With HSE06, we obtain for Ba₂Hf₇O₁₆ (R-3, rhombohedral) a theoretical bandgap energy of 5.71 eV. With r2SCAN, we obtain for Be₇SiN₆ (P-4m2, tetragonal) an ε∞ (r2SCAN) of 4.30.